[Boltzmann equation in PET-MAD, on a structure that the potential relaxed and DFT didn't] LaSr₃O₄ (P4/mmm, no. 123), temperature: 300: mean relative phonon linewidth at 300 K (BTE, machine-learning potential) = 3.80 %, off-diagonal fraction κOD/κL at 300 K (phonon Boltzmann transport, MLFF) = 5.00 %, MLIP-BTE ratio of four-phonon to total scattering for heat-conducting modes at T = 300 K = 10.0 %, phonon mean free path at 50% cumulative lattice thermal conductivity at 300 K (BTE, machine-learning potential) = 50.2 nm
[Boltzmann equation in PET-MAD, on a structure that the potential relaxed and DFT didn't] AgNaTe (Pbca, no. 61), temperature: 300: mean relative phonon linewidth at 300 K (BTE, machine-learning potential) = 12.00 %
[Boltzmann equation in PET-MAD, on a structure that the potential relaxed and DFT didn't] CuTlO (I4̄m2, no. 119), temperature: 300: mean relative phonon linewidth at 300 K (BTE, machine-learning potential) = 11.63 %
[Boltzmann equation in PET-MAD, on a structure that the potential relaxed and DFT didn't] BiSr₂Br (R3̄m, no. 166), temperature: 300: mean relative phonon linewidth at 300 K (BTE, machine-learning potential) = 10.44 %
[Boltzmann equation in PET-OMat, on a structure that the potential relaxed and DFT didn't] MnGeB₂O₆ (R3̄, no. 148), temperature: 300: mean relative phonon linewidth at 300 K (BTE, machine-learning potential) = 1.26 %, off-diagonal fraction κOD/κL at 300 K (phonon Boltzmann transport, MLFF) = 2.68 %, MLIP-BTE ratio of four-phonon to total scattering for heat-conducting modes at T = 300 K = 4.1 %, phonon mean free path at 50% cumulative lattice thermal conductivity at 300 K (BTE, machine-learning potential) = 33.8 nm
[Boltzmann equation in PET-MAD, on a structure that the potential relaxed and DFT didn't] Ba3La2Lu2O9 (R3), temperature: 300: mean relative phonon linewidth at 300 K (BTE, machine-learning potential) = 10.40 %
[Boltzmann equation in PET-MAD, on a structure that the potential relaxed and DFT didn't] CsKSnTe3 (P21/c), temperature: 300: mean relative phonon linewidth at 300 K (BTE, machine-learning potential) = 9.14 %
[Boltzmann equation in PET-MAD, on a structure that the potential relaxed and DFT didn't] Hg₂MgCs₂Te₄ (Ibam, no. 72), temperature: 300: mean relative phonon linewidth at 300 K (BTE, machine-learning potential) = 15.11 %
[Boltzmann equation in PET-MAD, on a structure that the potential relaxed and DFT didn't] PtCs₂Se₁₆ (P4̄b2, no. 117), temperature: 300: mean relative phonon linewidth at 300 K (BTE, machine-learning potential) = 9.09 %
[Boltzmann equation in PET-MAD, on a structure that the potential relaxed and DFT didn't] Pb₄SrSe₅ (I4/m, no. 87), temperature: 300: mean relative phonon linewidth at 300 K (BTE, machine-learning potential) = 10.60 %
[Boltzmann equation in PET-MAD, on a structure that the potential relaxed and DFT didn't] BiY₃O₃ (P4₂/mnm, no. 136), temperature: 300: mean relative phonon linewidth at 300 K (BTE, machine-learning potential) = 12.74 %
[Boltzmann equation in PET-OMat, on a structure that the potential relaxed and DFT didn't] Mo₂CeO₈ (P2₁3, no. 198), temperature: 300: mean relative phonon linewidth at 300 K (BTE, machine-learning potential) = 15.83 %
[Boltzmann equation in PET-MAD, on a structure that the potential relaxed and DFT didn't] Pb₅TeS₄ (R3̄m, no. 166), temperature: 300: mean relative phonon linewidth at 300 K (BTE, machine-learning potential) = 17.32 %
[Boltzmann equation in PET-MAD, on a structure that the potential relaxed and DFT didn't] Bi₂CdCa₂ (Cmc2₁, no. 36), temperature: 300: mean relative phonon linewidth at 300 K (BTE, machine-learning potential) = 8.18 %
[Boltzmann equation in PET-MAD, on a structure that the potential relaxed and DFT didn't] Hf₄PbCaBa₂O₁₂ (Pm, no. 6), temperature: 300: mean relative phonon linewidth at 300 K (BTE, machine-learning potential) = 8.38 %
[Boltzmann equation in PET-OMat, on a structure that the potential relaxed and DFT didn't] Mo₂Cu₃O₉ (Pnma, no. 62), temperature: 300: mean relative phonon linewidth at 300 K (BTE, machine-learning potential) = 11.00 %
[Boltzmann equation in PET-MAD, on a structure that the potential relaxed and DFT didn't] GaTl₂GeAs₃O₁₂ (P2₁3, no. 198), temperature: 300: mean relative phonon linewidth at 300 K (BTE, machine-learning potential) = 36.18 %
[Boltzmann equation in PET-MAD, on a structure that the potential relaxed and DFT didn't] SnHgCs₂Te₄ (Fddd, no. 70), temperature: 300: mean relative phonon linewidth at 300 K (BTE, machine-learning potential) = 9.30 %
[Boltzmann equation in PET-MAD, on a structure that the potential relaxed and DFT didn't] CdAgKTe₂ (Pnma, no. 62), temperature: 300: mean relative phonon linewidth at 300 K (BTE, machine-learning potential) = 8.44 %
[Boltzmann equation in PET-MAD, on a structure that the potential relaxed and DFT didn't] SnCd₃Cs₂Te₆ (C2/c, no. 15), temperature: 300: mean relative phonon linewidth at 300 K (BTE, machine-learning potential) = 14.13 %
[Boltzmann equation in PET-MAD, on a structure that the potential relaxed and DFT didn't] VCrPb₂O₇F (P2₁, no. 4), temperature: 300: mean relative phonon linewidth at 300 K (BTE, machine-learning potential) = 12.03 %
[Boltzmann equation in PET-MAD, on a structure that the potential relaxed and DFT didn't] Cu2MoO4 (I-42d), temperature: 300: mean relative phonon linewidth at 300 K (BTE, machine-learning potential) = 27.85 %
[Boltzmann equation in PET-MAD, on a structure that the potential relaxed and DFT didn't] Cs2Te3 (Cmc21), temperature: 300: mean relative phonon linewidth at 300 K (BTE, machine-learning potential) = 5.35 %
[Boltzmann equation in PET-OMat, on a structure that the potential relaxed and DFT didn't] AlTiB₂O₆ (R3̄, no. 148), temperature: 300: mean relative phonon linewidth at 300 K (BTE, machine-learning potential) = 0.82 %, off-diagonal fraction κOD/κL at 300 K (phonon Boltzmann transport, MLFF) = 1.57 %, MLIP-BTE ratio of four-phonon to total scattering for heat-conducting modes at T = 300 K = 3.4 %, phonon mean free path at 50% cumulative lattice thermal conductivity at 300 K (BTE, machine-learning potential) = 36.9 nm
[Boltzmann equation in PET-MAD, on a structure that the potential relaxed and DFT didn't] Cs5SiBiAs2 (P21/m), temperature: 300: mean relative phonon linewidth at 300 K (BTE, machine-learning potential) = 8.49 %
[Boltzmann equation in PET-OMat, on a structure that the potential relaxed and DFT didn't] V₅Ca₂O₁₄ (P1, no. 1), temperature: 300: mean relative phonon linewidth at 300 K (BTE, machine-learning potential) = 5.26 %, off-diagonal fraction κOD/κL at 300 K (phonon Boltzmann transport, MLFF) = 39.73 %, MLIP-BTE ratio of four-phonon to total scattering for heat-conducting modes at T = 300 K = 18.7 %, phonon mean free path at 50% cumulative lattice thermal conductivity at 300 K (BTE, machine-learning potential) = 11.3 nm
[Boltzmann equation in PET-MAD, on a structure that the potential relaxed and DFT didn't] ZnTl₂SiTe₄ (C2/c, no. 15), temperature: 300: mean relative phonon linewidth at 300 K (BTE, machine-learning potential) = 19.26 %
[Boltzmann equation in PET-MAD, on a structure that the potential relaxed and DFT didn't] CdGe8Se2 (P-3m1), temperature: 300: mean relative phonon linewidth at 300 K (BTE, machine-learning potential) = 2.10 %, off-diagonal fraction κOD/κL at 300 K (phonon Boltzmann transport, MLFF) = 3.04 %, MLIP-BTE ratio of four-phonon to total scattering for heat-conducting modes at T = 300 K = 12.8 %, phonon mean free path at 50% cumulative lattice thermal conductivity at 300 K (BTE, machine-learning potential) = 34.5 nm
[Boltzmann equation in PET-MAD, on a structure that the potential relaxed and DFT didn't] KI (P6₃/mmc, no. 194), temperature: 300: mean relative phonon linewidth at 300 K (BTE, machine-learning potential) = 5.08 %
[Boltzmann equation in PET-MAD, on a structure that the potential relaxed and DFT didn't] HfAl4C4 (P-3m1), temperature: 300: mean relative phonon linewidth at 300 K (BTE, machine-learning potential) = 0.79 %, off-diagonal fraction κOD/κL at 300 K (phonon Boltzmann transport, MLFF) = 0.74 %, MLIP-BTE ratio of four-phonon to total scattering for heat-conducting modes at T = 300 K = 2.6 %, phonon mean free path at 50% cumulative lattice thermal conductivity at 300 K (BTE, machine-learning potential) = 42.3 nm
[Boltzmann equation in PET-MAD, on a structure that the potential relaxed and DFT didn't] Cs3AgSn2Te6 (I4/mcm), temperature: 300: mean relative phonon linewidth at 300 K (BTE, machine-learning potential) = 12.90 %
[Boltzmann equation in PET-MAD, on a structure that the potential relaxed and DFT didn't] MgK₄P₁₄ (P1, no. 1), temperature: 300: mean relative phonon linewidth at 300 K (BTE, machine-learning potential) = 8.24 %